Simulation summary

1. additional F atom in a-Ru70Ta30, mean over cells, without zero-point energy: PBEsol on rescaled r2SCAN geometries (remark: not checked against measurements; the glass itself settled at a site, which makes this unsure; a most stable site has a host atom moved to another place, and a lower one may have been missed; an unconverged hop may be higher; for H in metallic glasses such barriers are mostly above the measured ones; a learned potential made the glass) diffusion energy barrier 1.99 eV
2. additional O atom in a-W64B20N16, mean over cells, without zero-point energy: r2SCAN (remark: not checked against measurements; a most stable site has a host atom moved to another place, and a lower one may have been missed; an unconverged hop may be higher; for H in metallic glasses such barriers are mostly above the measured ones; a learned potential made the glass) diffusion energy barrier 2.32 eV